{"compound": "CdInCl3", "space_group": "Pnma", "method": "r2SCAN+rVV10", "magnetic moment [μB per atom]": 0.00}
{"compound": "tetragonal Lu₂PS", "space_group": "No. 141", "method": "DFT (r2SCAN)", "magnetic moment [μB per atom]": 0.00}
{"compound": "orthorhombic H₄Pd₅Sc", "space_group": "No. 65", "method": "DFT (r2SCAN)", "magnetic moment [μB per atom]": 0.00}
{"compound": "tetragonal Al₂IrRh₂Zn", "space_group": "No. 123", "method": "DFT (r2SCAN)", "magnetic moment [μB per atom]": 0.00}
{"compound": "B-niobium pentoxide", "method": "DFT (r2SCAN)", "magnetic moment [μB per atom]": 0.00}
{"compound": "rhombohedral AlLi₃Pd", "space_group": "No. 166", "method": "DFT (r2SCAN)", "magnetic moment [μB per atom]": 0.00}
{"compound": "TiAu2Cd", "space_group": "Fm-3m", "method": "DFT-PBE", "magnetic moment [μB per atom]": 0.00}
{"compound": "hexagonal NaTaTe₂", "space_group": "No. 194", "method": "r2SCAN+rVV10", "magnetic moment [μB per atom]": 0.00}
{"compound": "NaCl-type copper hydride", "method": "DFT (r2SCAN)", "magnetic moment [μB per atom]": 0.00}
{"compound": "trigonal Al₂Li₆Sn", "space_group": "No. 164", "method": "DFT (r2SCAN)", "magnetic moment [μB per atom]": 0.00}
{"compound": "tetragonal FeKSe₂", "space_group": "No. 122", "method": "DFT (r2SCAN)", "magnetic moment [μB per atom]": 0.00}
{"compound": "tetragonal Au₄Bi₂Zn₃", "space_group": "No. 139", "method": "r2SCAN+rVV10", "magnetic moment [μB per atom]": 0.00}
{"compound": "monoclinic trisulfur dichloride", "space_group": "No. 5", "method": "r2SCAN+rVV10", "magnetic moment [μB per atom]": 0.00}
{"compound": "hexagonal PPtZr", "space_group": "No. 187", "method": "DFT (r2SCAN)", "magnetic moment [μB per atom]": 0.00}
{"compound": "tetragonal Bi₂Th", "space_group": "No. 129", "method": "DFT (r2SCAN)", "magnetic moment [μB per atom]": 0.00}
{"compound": "tetragonal PbTe₃Tl₄", "space_group": "No. 140", "method": "r2SCAN+rVV10", "magnetic moment [μB per atom]": 0.00}